Formula & Space group & Theory & Calculated E$_g$ [eV] \\
\hline
sodium gallium iodide (Na$_2$GaI$_3$) & C2/c, no. 15 & HSE & 3.4 \\